{"formula": "tetragonal ordered In₀.₅Al₀.₅P", "sg": "P4̄m2, no. 115", "case": "iodine at the phosphorus position (I_P)", "xc": "DD-RSH-CAM", "d_NN(I–Al) at q = +2 [angstrom]": 2.80, "magnitude of the I displacement from its lattice site for defect charge +2 [angstrom]": 0.03, "d_NN(I–Al) at q = 0 [angstrom]": 2.78, "magnitude of the I displacement from its lattice site for defect charge 0 [angstrom]": 0.26}